[r2SCAN on HSE06 geometries] monoclinic zirconium oxide, Cl_O–Ta_Zr pair, charge 0, spin 1, on the O site with 3 Zr at a mean 2.09 Å, about C1 symmetry, nucleus: O with 3 Zr at 2.14 to 2.29 Å and 1 Ta at 2.22 Å, 2.22 Å from the atom with the most spin (remark: in a test radical the isotropic part was over 25% off the all-electron value): ¹⁷O isotropic hyperfine coupling constant = -2.07 MHz, ¹⁷O anisotropic HFCC A_aniso (A∥ = A_iso + 2A_aniso) = 1.64 MHz